Mg2InSbO6 (space group R3, rhombohedral) was studied in DFT-PBEsol, where its conduction-band effective mass equals 0.30 m_0. MgVS2 (space group C2/m) was studied in DFT-r2SCAN, where its conduction-band effective mass equals 1.04 m_0. tetragonal hafnia (+1.6% [110] uniaxial strain) was studied in DFT-r2SCAN (remark: doubtful: the result may have an error that comes from the set-up or the analysis), where its conduction-band effective mass equals 0.85 m_0. H6SeSBr2 (space group R3m, rhombohedral) (+1% biaxial (0001) strain at constant perpendicular cell length) was studied in HSE06+D3, where its conduction-band effective mass equals 0.34 m_0. Within DFT (LDA), NO2 (nitrogen dioxide) (space group P21/c, monoclinic) (remark: doubtful) is found to have a conduction-band effective mass of 3.85 m_0. CuCNSe (space group P63mc) was studied in DFT-r2SCAN (remark: doubtful), where its conduction-band effective mass equals 0.54 m_0. CsKTeF6 (space group P312, trigonal) was studied in DFT-PBEsol, where its conduction-band effective mass equals 1.95 m_0. Ba2HgSe2F2 (space group P-4m2, tetragonal) was studied in DFT-PBEsol, where its conduction-band effective mass equals 0.27 m_0. TlHF2 (space group P63/mmc, hexagonal) was studied in DFT-r2SCAN, where its conduction-band effective mass equals 0.58 m_0. A 2D slab of SnS2 (tin(IV) sulfide) (-2.4% in-plane biaxial strain) was studied in DFT-PBEsol, where its conduction-band effective mass equals 0.36 m_0. Cs2CAs2 (space group I4/mmm, tetragonal) was studied in WC, where its conduction-band effective mass equals 0.85 m_0. NaIn2Br3 (space group C2/m) (C2 order with 50% unlike pairs) was studied in DFT-PBEsol (remark: doubtful: it relaxed to a cell whose proportions differ from the given one's by over 8%), where its conduction-band effective mass equals 0.37 m_0. NiWO4 (nickel(II) tungstate) (space group P2/c, monoclinic) (+3% [010] uniaxial strain) was studied in DFT-PBEsol, where its conduction-band effective mass equals 0.89 m_0. Within rVV10, C14H12Cl6Si2 (space group P-1, triclinic) (under 0.5 GPa) is found to have a conduction-band effective mass of 2.15 m_0. Within DFT-PBEsol, Sn3Zn2CdS3Se3 (space group Cm) is found to have a conduction-band effective mass of 0.72 m_0. C3H3BrN2O3 (space group P21/m, monoclinic) was studied in r²SCAN+D3(BJ), where its conduction-band effective mass equals 4.57 m_0.